Computed values

* VI3 (C2/m): rVV10 heat of formation -0.86 eV per atom [experimental value: VI3 (phase not stated): formation enthalpy = -270.7 kJ/mol (298 K)]
* AgAu5In4Sb4 (P-1), pressure: 6 GPa: DFT (PBEsol) atomic volume 21.7 Å^3/atom
* LaY2Co2B2P3 (I4/mmm): PET-OMat-S (machine-learned potential) elastic constant C11 187.7 GPa, elastic constant C12 90.84 GPa, elastic constant C13 56.38 GPa, elastic constant C33 164.8 GPa, elastic constant C44 -93.61 GPa
* MoRu6Co3 (P3m1), (10-10) biaxial strain, ε = +3%: DFT (r2SCAN) (remark: doubtful: the cells may differ in a second way, such as a distortion that only some of them made, so their differences needn't come from the stated change) magnetic moment 0.59 μ_B/atom
* Fe2PdPt6 (C2/m): HISS calculated E_gap 0.00 eV
* MoS3 (Cmcm): rVV10 electronic density of states near the Fermi level (within about 0.2 eV) 0.416 states/eV per atom
* ZrSn2 (P6_422): DFT (PBEsol) D_calc 8.260 g/cc, average distance from each atom to its closest neighbor 2.992 Å, lattice constant a 5.477 Å, lattice parameter c 7.628 Å, ⟨dNN⟩ (Zr site, 10-fold coordination) 3.094 Å
* MgTi2O4 (Cmcm), (001) biaxial strain, ε = -1.5%: PET-OMAD-S (machine-learned potential) atomic volume 9.4 Å^3/atom
* Cs3NbO4 (Imm2), -0.75% biaxial strain in the (001) plane: hybrid DFT (HSE06) lattice constant a 6.606 Å, b 9.092 Å, lattice parameter c 7.104 Å, D_calc 4.324 g/cc, average distance from each atom to its closest neighbor 2.213 Å, minimum first-shell coordination distance d_min of Cs 2.788 Å
* LiF2H (R-3m), (11-20) biaxial strain, ε = +4.5%: DFT (PBEsol) strain energy Es 14.51 meV per atom, average in-plane normal stress (+ tensile, − compressive) 5.723 GPa
* PdCo3SiGe3 (Cm), -2.4% equibiaxial strain in (100), other strain components zero: hybrid DFT (HSE06) calculated E_gap 0.00 eV
* CsEuTe2 (P6_3/mmc), [0001] axis strained uniaxially by -2.4%: PBEsol+SOC electronic density of states near the Fermi level (within about 0.2 eV) 1.367 states/eV per atom, largest local spin magnetic moment μ_spin 6.318 μ_B, largest orbital moment magnitude on any atom 0.616 μ_B